Computed values

AlCl4I2V (#12) (cell parameters taken from VCrCl4I2) was studied in rVV10, where its net magnetic moment μ equals 0.25 Bohr magnetons per atom.

Within DD-r2SCANH+SOC, ClF3H2K6 (#8) is found to have a theoretical minimum direct band gap of 7.059 eV.

platinum monogermanide (PtGe) (#194) (cell parameters taken from ZrGe) was studied in WC (remark: doubtful), where its average Fermi velocity equals 6.075 10⁵ m/s.

C3S8 (#2) was studied in HISS, where its theoretical minimum direct band gap equals 3.014 eV.

BeMnO2 (I-42d) (on the lattice of BeCdO2) was studied in PET-OMat-S (machine-learned potential), where its bulk elastic modulus equals 98 GPa.

Within DFT-HSE06, O4WZr (#141) (remark: doubtful: it includes the strain energy of another functional's geometry) is found to have an E_f of -2.39 eV atom⁻¹.

C2Hf2SSeZr2 (#187) (ordering with P-6m2 symmetry, 32% of pairs unlike) was studied in PET-OMat-S (machine-learned potential), where its average volume per atom equals 15.8 Å³ per atom.

Within non-SCC DFTB (tight binding), SiO2 (P212121) (+2% biaxial strain in the (010) plane) is found to have an energy difference ΔE with respect to the unstrained lattice of 1.489 meV per atom and an average of the two in-plane principal stresses (tension taken as positive) of 0.883 GPa.

Within HSE06+D3(BJ), PtSe4Ta (#15) (remark: doubtful: it includes the strain energy of another functional's geometry) is found to have an E_f of -0.52 eV atom⁻¹.

Mo3S8V (#187) (at a pressure of 1.5 GPa) was studied in DFT (LDA), where its net magnetic moment μ equals 0.00 Bohr magnetons per atom.

Within DFT-r2SCAN, TiNiSi-type GePtTi (strained +1.5% in shear between [001] and [100]) is found to have an energy difference ΔE with respect to the unstrained lattice of 0.976 meV per atom and a shear component of the stress tensor of 1.339 GPa.

Mo2S4V (#12) (-1.2% uniaxial strain parallel to [001]) was studied in DFT-PBEsol, where its net magnetic moment μ equals 0.23 Bohr magnetons per atom.

aluminum antimonide (AlSb) (#216) was studied in GW (G0W0@PBE), where its theoretical bandgap energy equals 1.70 eV. Measurements on it find a band gap of 1.6 eV (sphalerite, 298 K).

manganese aluminum (MnAl) (#221) was studied in WC, where its electronic density of states near the Fermi level (within about 0.2 eV) equals 1.032 states/eV per atom, its average Fermi velocity equals 2.661 10⁵ m/s, its spin polarisation of the electronic states near the Fermi level equals -82.34 % and its largest local magnetic moment (spin contribution) equals 1.825 μB. Experimentally, MnAl (τ, P4/mmm) has an ordered moment of 1.94 μB (for Mn).

Ge4IrPd2 (#2) was studied in DFT (LDA), where its electronic density of states near the Fermi level (within about 0.2 eV) equals 0.332 states/eV per atom.

scheelite LuNbO4 (I41/a) (+2.4% biaxial strain in the (001) plane, other dimensions held) was studied in DFT-r2SCAN (remark: doubtful), where its directionally averaged hole effective mass (harmonic mean) equals 2.202 m0.